Relaxed structures from a DFT study of Na on Ga's site in Ga2O3 (C2/m); at a 6-fold site of Ga

They can include metastable forms, forms that only their symmetry keeps from distorting, and reference structures, such as a clean host or a free molecule. Many lattices were held, and may come from another functional. Learned potentials proposed many of the starting structures, and made any amorphous part.

A supercell with the defect (31 Ga, 1 Na and 48 O atoms, charge -2), relaxed in r2SCAN:
80
Lattice="-7.5171 -1.5199 5.6388 -6.1283 7.5996 -0.0022 -4.7395 -7.5996 -5.6432" pbc="T T T"
O -8.837 -3.006 -5.306
Ga -6.958 -6.089 -4.613
Ga -6.943 -3.05 -4.611
O -5.031 -6.051 -4.219
O -11.159 -1.529 -4.213
Ga -10.151 -3.043 -3.986
Ga -10.187 0.01 -3.981
Ga -4.033 -4.534 -3.949
O -7.347 -1.542 -3.466
O -7.352 -7.596 -3.407
O -7.278 -4.547 -3.424
O -3.349 -1.728 -2.292
O -9.705 -6.085 -2.202
O -9.684 -3.044 -2.206
O -9.686 -0.006 -2.206
O -9.691 3.013 -2.181
Ga -6.811 -4.552 -1.662
Ga -12.95 -3.041 -1.653
Ga -6.865 -1.517 -1.684
Ga -12.969 -0.001 -1.662
Ga -6.869 1.517 -1.69
O -11.96 -4.564 -1.377
O -5.834 -3.025 -1.385
O -11.963 -1.514 -1.356
O -5.97 0 -1.448
O -11.965 1.512 -1.374
O -5.845 3.033 -1.419
Ga -10.077 -7.602 -1.052
Ga -10.057 -4.562 -1.051
Na -3.899 0.003 -1.067
Ga -3.907 -3.007 -1.041
Ga -10.054 -1.522 -1.041
Ga -10.056 1.513 -1.025
O -8.166 -4.569 -0.375
O -14.289 -3.011 -0.356
O -14.304 -0.009 -0.361
O -8.181 -1.548 -0.346
O -8.175 1.527 -0.349
O -8.125 4.519 -0.33
O -1.873 0.003 -0.204
O -10.235 -6.071 0.349
O -10.228 -3.046 0.339
O -16.369 -1.512 0.346
O -10.214 -0.012 0.341
O -4.06 -1.694 0.432
O -4.06 1.697 0.422
O -10.228 3.007 0.367
Ga -8.344 -3.041 1.049
Ga -8.308 0.003 1.036
Ga -14.458 1.512 1.017
Ga -8.32 3.055 1.039
Ga -8.346 6.096 1.035
Ga -14.456 -1.525 1.057
O -12.559 1.513 1.331
O -12.557 -4.548 1.356
O -6.442 -3.055 1.374
O -12.533 -1.516 1.405
O -6.391 -0.009 1.362
O -6.413 3.044 1.381
Ga -5.401 1.525 1.647
Ga -11.531 -3.049 1.702
Ga -5.41 -1.546 1.65
Ga -11.526 0.017 1.692
Ga -11.562 3.028 1.671
O -8.658 -4.583 2.173
O -8.676 -1.512 2.199
O -14.869 0.014 2.165
O -8.622 1.533 2.18
O -8.656 4.554 2.225
O -10.87 0.214 3.34
O -11.082 3.077 3.438
O -11.101 6.082 3.439
Ga -8.269 -1.52 3.996
Ga -8.239 1.518 3.965
Ga -14.369 3.037 3.957
O -7.235 0.002 4.25
O -13.369 4.556 4.243
Ga -11.438 1.494 4.58
Ga -11.462 4.566 4.596
O -9.521 1.57 5.301

A supercell with the defect (31 Ga, 1 Na and 48 O atoms, charge -2), relaxed in HSE06:
80
Lattice="-7.5171 -1.5199 5.6388 -6.1283 7.5996 -0.0022 -4.7395 -7.5996 -5.6432" pbc="T T T"
O -8.835 -3.003 -5.296
Ga -6.955 -6.093 -4.612
Ga -6.941 -3.054 -4.611
O -5.023 -6.055 -4.225
O -11.151 -1.527 -4.22
Ga -4.04 -4.537 -3.952
Ga -10.157 -3.042 -3.988
Ga -10.188 0.01 -3.981
O -7.324 -1.545 -3.468
O -7.33 -7.598 -3.404
O -7.253 -4.549 -3.423
O -3.38 -1.738 -2.301
O -9.727 -6.083 -2.203
O -9.704 -3.043 -2.209
O -9.704 -0.006 -2.207
O -9.717 3.011 -2.183
Ga -6.807 -4.555 -1.66
Ga -12.944 -3.04 -1.652
Ga -6.866 -1.522 -1.683
Ga -12.964 -0.002 -1.659
Ga -6.868 1.517 -1.689
O -11.962 -4.561 -1.374
O -5.844 -3.027 -1.379
O -11.966 -1.514 -1.353
O -5.991 -0.003 -1.447
O -11.97 1.51 -1.371
O -5.852 3.03 -1.413
Ga -10.076 -7.601 -1.054
Ga -10.057 -4.561 -1.052
Na -3.91 0.003 -1.073
Ga -3.912 -3.006 -1.044
Ga -10.055 -1.522 -1.041
Ga -10.058 1.514 -1.026
O -8.168 -4.57 -0.384
O -14.288 -3.009 -0.367
O -8.184 -1.55 -0.35
O -14.305 -0.008 -0.37
O -8.178 1.528 -0.355
O -8.127 4.516 -0.34
O -1.872 0.003 -0.211
O -10.225 -3.046 0.346
O -10.211 -0.012 0.347
O -10.232 -6.069 0.36
O -4.056 -1.705 0.446
O -16.365 -1.512 0.355
O -4.055 1.707 0.436
O -10.226 3.002 0.379
Ga -8.304 0.004 1.041
Ga -14.458 1.516 1.02
Ga -8.318 3.056 1.041
Ga -8.342 6.097 1.034
Ga -8.342 -3.038 1.054
Ga -14.452 -1.526 1.058
O -12.553 -4.553 1.347
O -12.558 1.517 1.323
O -6.438 -3.053 1.372
O -12.527 -1.516 1.402
O -6.38 -0.008 1.357
O -6.408 3.046 1.377
Ga -5.413 -1.547 1.649
Ga -5.405 1.529 1.645
Ga -11.539 -3.053 1.693
Ga -11.533 0.021 1.682
Ga -11.569 3.029 1.668
O -8.638 -4.579 2.177
O -8.654 -1.51 2.207
O -14.846 0.015 2.165
O -8.599 1.532 2.185
O -8.632 4.554 2.227
O -10.899 0.224 3.329
O -11.107 3.08 3.436
O -11.123 6.082 3.438
Ga -8.256 -1.519 4.003
Ga -8.229 1.52 3.969
Ga -14.362 3.035 3.961
O -13.373 4.554 4.249
O -7.236 0.004 4.257
Ga -11.44 1.493 4.576
Ga -11.463 4.566 4.595
O -9.521 1.572 5.289

A supercell with the defect (31 Ga, 1 Na and 48 O atoms, charge -2), relaxed in PBEsol:
80
Lattice="-7.5171 -1.5199 5.6388 -6.1283 7.5996 -0.0022 -4.7395 -7.5996 -5.6432" pbc="T T T"
O -8.839 -3.007 -5.308
Ga -6.958 -6.089 -4.61
Ga -6.943 -3.05 -4.609
O -5.029 -6.052 -4.218
O -11.157 -1.528 -4.211
Ga -10.151 -3.042 -3.985
Ga -10.186 0.01 -3.98
Ga -4.034 -4.535 -3.948
O -7.356 -1.542 -3.468
O -7.361 -7.597 -3.407
O -7.283 -4.547 -3.423
O -3.338 -1.733 -2.293
O -9.699 -6.084 -2.201
O -9.677 -3.044 -2.206
O -9.678 -0.007 -2.207
O -9.685 3.012 -2.181
Ga -6.81 -4.552 -1.663
Ga -12.949 -3.041 -1.655
Ga -6.871 -1.518 -1.687
Ga -12.969 -0.001 -1.664
Ga -6.873 1.515 -1.693
O -11.962 -4.565 -1.378
O -5.838 -3.023 -1.386
O -11.966 -1.513 -1.355
O -5.977 -0.001 -1.45
O -11.967 1.512 -1.376
O -5.849 3.029 -1.421
Ga -10.078 -7.601 -1.054
Ga -10.058 -4.562 -1.053
Na -3.903 0.003 -1.073
Ga -3.909 -3.007 -1.044
Ga -10.055 -1.522 -1.043
Ga -10.057 1.512 -1.029
O -8.164 -4.568 -0.374
O -14.287 -3.012 -0.355
O -14.302 -0.01 -0.36
O -8.181 -1.548 -0.343
O -8.176 1.529 -0.347
O -8.124 4.521 -0.329
O -1.87 0.004 -0.201
O -10.235 -6.071 0.349
O -10.229 -3.047 0.337
O -16.369 -1.512 0.345
O -10.214 -0.012 0.339
O -4.06 -1.695 0.433
O -4.061 1.699 0.424
O -10.229 3.007 0.366
Ga -8.305 0.003 1.041
Ga -14.456 1.512 1.019
Ga -8.32 3.057 1.042
Ga -8.345 6.097 1.036
Ga -8.343 -3.041 1.054
Ga -14.452 -1.526 1.06
O -12.556 1.513 1.329
O -12.555 -4.55 1.356
O -6.44 -3.053 1.376
O -12.527 -1.516 1.411
O -6.385 -0.008 1.362
O -6.411 3.046 1.383
Ga -5.401 1.528 1.649
Ga -11.53 -3.053 1.704
Ga -5.407 -1.547 1.652
Ga -11.523 0.019 1.693
Ga -11.564 3.029 1.671
O -8.661 -4.584 2.172
O -8.684 -1.512 2.202
O -14.875 0.013 2.163
O -8.625 1.534 2.179
O -8.662 4.555 2.226
O -10.86 0.22 3.338
O -11.077 3.079 3.437
O -11.095 6.083 3.44
Ga -8.267 -1.521 3.998
Ga -8.24 1.517 3.964
Ga -14.37 3.035 3.956
O -7.237 0.002 4.248
O -13.372 4.554 4.241
Ga -11.441 1.495 4.576
Ga -11.464 4.567 4.593
O -9.522 1.569 5.301

A supercell with the defect (31 Ga, 1 Na and 48 O atoms, charge -2), relaxed in RPBE:
80
Lattice="-7.5171 -1.5199 5.6388 -6.1283 7.5996 -0.0022 -4.7395 -7.5996 -5.6432" pbc="T T T"
O -8.85 -3.01 -5.322
Ga -6.971 -6.086 -4.604
Ga -6.951 -3.046 -4.599
O -5.04 -6.047 -4.2
O -11.168 -1.529 -4.19
Ga -10.145 -3.042 -3.982
Ga -10.185 0.013 -3.979
Ga -4.025 -4.532 -3.947
O -7.405 -1.54 -3.459
O -7.408 -7.594 -3.402
O -7.338 -4.544 -3.417
O -3.288 -1.715 -2.287
O -9.655 -6.086 -2.208
O -9.634 -3.045 -2.211
O -9.635 -0.006 -2.214
O -9.632 3.018 -2.189
Ga -6.815 -4.549 -1.667
Ga -12.956 -3.043 -1.655
Ga -6.87 -1.512 -1.688
Ga -12.974 0 -1.668
Ga -6.871 1.511 -1.694
O -5.952 -0.001 -1.456
O -11.959 -4.568 -1.387
O -5.827 -3.02 -1.402
O -11.961 -1.514 -1.363
O -11.959 1.514 -1.388
O -5.838 3.03 -1.435
Ga -10.074 -7.603 -1.063
Ga -10.051 -4.564 -1.061
Ga -3.9 -3.002 -1.052
Ga -10.047 -1.522 -1.051
Na -3.89 0.004 -1.077
Ga -10.046 1.515 -1.039
O -8.154 -4.569 -0.364
O -14.279 -3.013 -0.34
O -8.17 -1.548 -0.335
O -14.293 -0.012 -0.348
O -8.163 1.529 -0.339
O -8.112 4.525 -0.314
O -1.867 0.005 -0.194
O -10.245 -6.074 0.335
O -10.241 -3.048 0.328
O -16.382 -1.513 0.333
O -10.224 -0.011 0.33
O -10.238 3.014 0.35
O -4.072 -1.678 0.413
O -4.075 1.683 0.404
Ga -8.315 0.003 1.044
Ga -14.46 1.506 1.024
Ga -8.328 3.059 1.049
Ga -8.356 6.098 1.044
Ga -8.352 -3.046 1.056
Ga -14.461 -1.526 1.069
O -12.556 1.507 1.345
O -12.561 -4.543 1.379
O -6.446 -3.055 1.387
O -12.534 -1.515 1.428
O -6.397 -0.01 1.372
O -6.419 3.045 1.399
Ga -5.397 1.524 1.649
Ga -11.519 -3.046 1.719
Ga -5.403 -1.546 1.652
Ga -11.51 0.013 1.708
Ga -11.555 3.027 1.672
O -8.7 -4.592 2.174
O -8.733 -1.514 2.2
O -14.922 0.011 2.171
O -8.669 1.537 2.181
O -8.714 4.557 2.233
O -10.811 0.205 3.346
O -11.026 3.076 3.43
O -11.048 6.081 3.433
Ga -8.285 -1.523 3.99
Ga -8.251 1.514 3.961
Ga -14.377 3.034 3.952
O -7.235 -0.003 4.23
O -13.367 4.556 4.225
Ga -11.433 1.491 4.57
Ga -11.457 4.566 4.583
O -9.512 1.568 5.318
